Au2In2Sb in P3m1, at 2 GPa / PET-OMAD-S (machine-learned potential) / volume per atom: 23.1 A^3/atom
Hf2MnSe3S3 in #8, on the lattice of Ti2MnSe3S3 / rVV10 / net spin moment: 0.31 μ_B/atom